Simulation summary

Al₅C₃N [#186] / DFT (r2SCAN) / centre of the most intense infrared absorption band 473 cm^-1 / intensity of the strongest IR band 4544 km/mol / total IR intensity 12669 km/mol / highest LO frequency of the IR-active modes 898 cm^-1
BaNiN₃ [#12] / DFT (r2SCAN) / centre of the most intense infrared absorption band 1906 cm^-1 / intensity of the strongest IR band 5886 km/mol / total IR intensity 7111 km/mol / highest LO frequency of the IR-active modes 1985 cm^-1
Sr(H2PO2)2 [C2/c] / r2SCAN+rVV10 and r2SCAN / centre of the most intense infrared absorption band 1148 cm^-1 / intensity of the strongest IR band 760 km/mol / total IR intensity 4535 km/mol / highest LO frequency of the IR-active modes 2447 cm^-1
AgSbSeS [R3m] / r2SCAN+rVV10 and r2SCAN / centre of the most intense infrared absorption band 183 cm^-1 / intensity of the strongest IR band 1071 km/mol / total IR intensity 1405 km/mol / highest LO frequency of the IR-active modes 249 cm^-1
Cs₄SrSn₃Se₉ [#146] / r2SCAN+rVV10 and r2SCAN / centre of the most intense infrared absorption band 255 cm^-1 / intensity of the strongest IR band 400 km/mol / total IR intensity 2156 km/mol / highest LO frequency of the IR-active modes 265 cm^-1
Hg₃AsS₄Br [#186] / DFT (r2SCAN) / centre of the most intense infrared absorption band 198 cm^-1 / intensity of the strongest IR band 801 km/mol / total IR intensity 2147 km/mol / highest LO frequency of the IR-active modes 383 cm^-1
GaAl₂(PO₄)₃ [#5] / DFT (r2SCAN) / centre of the most intense infrared absorption band 1099 cm^-1 / intensity of the strongest IR band 1812 km/mol / total IR intensity 13214 km/mol / highest LO frequency of the IR-active modes 1240 cm^-1
CaS₃O₁₀ [#14] / DFT (r2SCAN) / centre of the most intense infrared absorption band 1337 cm^-1 / intensity of the strongest IR band 1019 km/mol / total IR intensity 8109 km/mol / highest LO frequency of the IR-active modes 1429 cm^-1
Ba₃Sc₂O₅F₂ [#139] / DFT (r2SCAN) / centre of the most intense infrared absorption band 305 cm^-1 / intensity of the strongest IR band 4115 km/mol / total IR intensity 9178 km/mol / highest LO frequency of the IR-active modes 747 cm^-1
Ca3AsCl3 [Pm-3m] / r2SCAN+rVV10 and r2SCAN / centre of the most intense infrared absorption band 186 cm^-1 / intensity of the strongest IR band 1226 km/mol / total IR intensity 2068 km/mol / highest LO frequency of the IR-active modes 304 cm^-1
Ba₂SrIn₂As₄ [#12] / r2SCAN+rVV10 and r2SCAN / centre of the most intense infrared absorption band 147 cm^-1 / intensity of the strongest IR band 552 km/mol / total IR intensity 2383 km/mol / highest LO frequency of the IR-active modes 231 cm^-1
Ba(OH)₂·H₂O [#26] / r2SCAN+rVV10 and r2SCAN / centre of the most intense infrared absorption band 2852 cm^-1 / intensity of the strongest IR band 2813 km/mol / total IR intensity 6843 km/mol / highest LO frequency of the IR-active modes 3761 cm^-1
Nd₂OSeF₂ [#176] / DFT (r2SCAN) / centre of the most intense infrared absorption band 425 cm^-1 / intensity of the strongest IR band 704 km/mol / total IR intensity 3074 km/mol / highest LO frequency of the IR-active modes 511 cm^-1
LiSrPO₄ [#169] / DFT (r2SCAN) / centre of the most intense infrared absorption band 998 cm^-1 / intensity of the strongest IR band 836 km/mol / total IR intensity 3959 km/mol / highest LO frequency of the IR-active modes 1115 cm^-1
ScTi₂O₅ [#9] / r2SCAN+U and HSE06 / centre of the most intense infrared absorption band 292 cm^-1 / intensity of the strongest IR band 1419 km/mol / total IR intensity 10822 km/mol / highest LO frequency of the IR-active modes 796 cm^-1
chalcopyrite ZnGeN₂ / DFT (r2SCAN) / centre of the most intense infrared absorption band 584 cm^-1 / intensity of the strongest IR band 1309 km/mol / total IR intensity 3477 km/mol / highest LO frequency of the IR-active modes 819 cm^-1
BaB2O4 [R-3c] / DFT (r2SCAN) / centre of the most intense infrared absorption band 1252 cm^-1 / intensity of the strongest IR band 2085 km/mol / total IR intensity 5351 km/mol / highest LO frequency of the IR-active modes 1509 cm^-1
Na₃ErCl₆ [#14] / r2SCAN+rVV10 and r2SCAN / centre of the most intense infrared absorption band 233 cm^-1 / intensity of the strongest IR band 156 km/mol / total IR intensity 1482 km/mol / highest LO frequency of the IR-active modes 301 cm^-1
BaCa₂S₃ [#164] / r2SCAN+rVV10 and r2SCAN / centre of the most intense infrared absorption band 210 cm^-1 / intensity of the strongest IR band 1388 km/mol / total IR intensity 2576 km/mol / highest LO frequency of the IR-active modes 325 cm^-1
beta-Mg₂P₂O₇ [#12] / DFT (r2SCAN) / centre of the most intense infrared absorption band 1080 cm^-1 / intensity of the strongest IR band 1603 km/mol / total IR intensity 8278 km/mol / highest LO frequency of the IR-active modes 1244 cm^-1
MnCrAsO₆ [#102] / r2SCAN+U and HSE06 / centre of the most intense infrared absorption band 538 cm^-1 / intensity of the strongest IR band 2913 km/mol / total IR intensity 9574 km/mol / highest LO frequency of the IR-active modes 823 cm^-1
Ca2TiO4 [Fddd] / DFT (r2SCAN) / centre of the most intense infrared absorption band 690 cm^-1 / intensity of the strongest IR band 1128 km/mol / total IR intensity 5011 km/mol / highest LO frequency of the IR-active modes 821 cm^-1
CuInZrSe3 [Cmcm] / DFT (r2SCAN) / centre of the most intense infrared absorption band 103 cm^-1 / intensity of the strongest IR band 1026 km/mol / total IR intensity 2874 km/mol / highest LO frequency of the IR-active modes 244 cm^-1
ferroelastic K₃Na(SeO₄)₂ / DFT (r2SCAN) / centre of the most intense infrared absorption band 912 cm^-1 / intensity of the strongest IR band 679 km/mol / total IR intensity 4183 km/mol / highest LO frequency of the IR-active modes 952 cm^-1